w-ZnO:Be with Be at 25% of cation sites ((0001) film, biaxial strain ε = 0%, one Zn$_{36}$Be$_{12}$O$_{48}$ quasirandom cell, no domain walls) was studied in r2SCAN (remark: not checked against measurements), where its piezoelectric stress coefficient e$_{33}$ equals 1.01 C/m2, its piezoelectric stress coefficient e$_{31}$ equals -0.56 C/m2, its piezoelectric stress coefficient e$_{15}$ equals -0.41 C/m2 and its e$_{31}$,eff of a substrate-clamped thin film equals -1.02 C/m2. Pca2₁ ZrO$_{2}$ with Sc on 6.25% and V on 6.25% of the cation sites (fully relaxed, one Zr$_{28}$Sc$_{2}$V$_{2}$O$_{64}$ special quasirandom structure (SQS), single-domain, x_1 along the long axis and x_3 along P, with P referenced to fluorite) was studied in LDA (remark: not checked against measurements), where its piezoelectric stress coefficient e$_{33}$ equals -2.30 C/m2, its piezoelectric stress coefficient e$_{31}$ equals -2.44 C/m2, its piezoelectric stress coefficient e$_{32}$ equals -2.63 C/m2, its piezoelectric stress coefficient e$_{15}$ equals 0.35 C/m2 and its piezoelectric stress coefficient e$_{24}$ equals 0.77 C/m2. Within r²SCAN+rVV10, wurtzite ZnS with Mg on 8.33% of the cation sites (stress-free, one quasi-random Zn44Mg4S48 cell, single domain) (remark: not checked against measurements) is found to have a piezoelectric stress coefficient e$_{33}$ of 0.25 C/m2, a piezoelectric stress coefficient e$_{31}$ of -0.18 C/m2, a piezoelectric stress coefficient e$_{15}$ of -0.14 C/m2 and an e$_{31}$,eff of a substrate-clamped thin film of -0.26 C/m2. Within r²SCAN+rVV10, wurtzite GaN in which Be replaces 8.33% of the cations and O replaces 8.33% of the anions (cell and ions relaxed to zero stress, one Ga$_{44}$Be$_{4}$N$_{44}$O$_{4}$ SQS cell, single ferroelectric domain) (remark: not checked against measurements) is found to have a piezoelectric stress coefficient e$_{33}$ of 0.95 C/m2, a piezoelectric stress coefficient e$_{31}$ of -0.01 C/m2, a piezoelectric stress coefficient e$_{15}$ of -0.12 C/m2 and an e$_{31}$,eff of a substrate-clamped thin film of -0.22 C/m2.